Calculated properties

Formula, Space group, Case, Method, Result
Sc₂InC MAX phase, -, spin-orbit: if heavy, "phonons alone in r²SCAN, at 300 K", "phonon-limited electrical resistivity at 300 K (r2SCAN, including any spin-orbit correction) 18.86 uOhm cm; electron λ_mfp (300 K, r2SCAN, any SOC correction applied) 15.0 nm"
BeB₂O₄, #148, temperature: 300, DFT-r2SCAN, "κ_L,c(300 K) from DFT (r2SCAN) + phonon BTE 129.03 W m⁻¹ K⁻¹; r2SCAN-calculated κ_ph/CLTE at T = 300 K 34.51 MW/m"
Sr₃GeN₂, #127, -, DFT-r2SCAN, magnetic moment per atom 0.00 μB/atom
Pd₂Pb₄Bi₅, #139, -, optB86b-vdW, enthalpy of formation -0.10 eV atom⁻¹
CsGaP₂, #67, -, phonons at Γ and the response to a field (r²SCAN), static relative permittivity supplied to AMSET 10.5; effective polar-mode energy E_po 16 meV
Ga3VO7, R3m, -, DFT-HSE06, calculated direct gap E_g^dir 5.02 eV; calculated E_g^SOC 4.99 eV
AgMg₄V₃O₁₂, #122, temperature: 300, "Boltzmann equation in PET-MAD, on a structure that the potential relaxed and DFT didn't", "off-diagonal share of the lattice thermal conductivity at 300 K in an MLIP-based BTE calculation 23.60 %; four-phonon scattering fraction for heat-carrying phonons at 300 K (BTE, MLIP) 4.2 %; phonon MFP at 50% of cumulative κ_L at 300 K from the Boltzmann transport equation with an MLIP 36.9 nm; lattice thermal conductivity along the a axis at 300 K from the Boltzmann transport equation with a machine learning interatomic potential 3.55 W m⁻¹ K⁻¹; BTE-calculated LTC along the b axis at 300 K using a machine-learning force field (MLFF) 3.55 W m⁻¹ K⁻¹; κ_L,c(300 K) from MLIP + phonon BTE 2.56 W m⁻¹ K⁻¹"
Y3Au3Sb4, I-43d, temperature: 300, Boltzmann equation in r²SCAN+rVV10, directionally averaged lattice thermal conductivity κ_L at 300 K from the r2SCAN phonon BTE 1.57 W m⁻¹ K⁻¹; minimum over directions of the lattice thermal conductivity κ_l at 300 K from r2SCAN Boltzmann transport 1.57 W m⁻¹ K⁻¹; max/min LTC anisotropy at 300 K (DFT-r2SCAN + BTE) 1.00; average phonon broadening relative to mode frequency at 300 K from the BTE with the r2SCAN functional 1.60 %; ratio of coherence conductivity κ_c to total lattice thermal conductivity κ_L at 300 K (BTE with the r2SCAN functional) 9.00 %
YNi₄In₃O₁₄, #166, -, r²SCAN+U, volume 10.2 Å^3/atom
ZrAuGa, #216, "temperature: 900, bands: hse06, carriers: holes, doping: 19", phonons at Γ and the response to a field (r²SCAN), static relative permittivity supplied to AMSET 22.2; effective polar-mode energy E_po 25 meV
BiCuTeSe, R3m, "temperature: 300, bands: hse06, doping: 20", "Boltzmann transport at a constant relaxation time (r²SCAN's bands fitted to HSE06's, with spin-orbit coupling)", "thermopower at 300 K for electron doping of 10²⁰ cm⁻³ within the constant scattering time approximation -37 uV/K; electron conductivity effective mass m*_c (n = 10²⁰ cm⁻³, T = 300 K) 0.25 m_0; Fermi surface complexity factor at 300 K for an electron concentration of 10²⁰ cm⁻³ 1.1; power factor S²σ at optimal electron doping at 300 K for a relaxation time of 10 fs 1.8 μW/(cm K²); peak thermoelectric power factor (PF) for electrons along the most favorable axis at 300 K with a constant relaxation time of 10 fs 2.7 μW/(cm K²); n-type power factor anisotropy at 300 K (best-axis peak over worst-axis value at the same doping) 22.0"
MnCoGe, #62, (112) surface plane, DFT-r2SCAN, work function Φ 4.49 eV